Calculated properties

* Ag_Al substitution at the Σ3 (111)[1-10] STGB in CsCl-type RuAl, solute coverage of 6.49 nm⁻²: DFT (r2SCAN) shortest silver-ruthenium distance 2.72 Å, shortest silver-aluminum distance 3.17 Å, Bader charge on the silver solute -0.07 e, grain boundary expansion relative to the clean boundary, measured along the boundary normal 0.18 Å